With HSE06 on r²SCAN geometries, we obtain for an O atom (bonded to 1 In and 3 Zn; 3.08 Å from the defect) at an O vacancy (charge 0; the missing O was bonded to 1 In, 1 Ga and 1 Zn; nearest metals Ga at 1.4 Å, Zn at 1.8 Å, In at 2.2 Å, Zn at 3.0 Å and In at 3.5 Å) in amorphous InGaZnO4 of low density (5.24 g/cm³) (remark: such values missed their lab check; a learned potential made the glass) a quadrupole coupling C_Q of ¹⁷O of 2.45 MHz.